First-principles data

DFT (PBEsol) gives SnGeC₃ in R3m a volume of 12.5 Å³ per atom.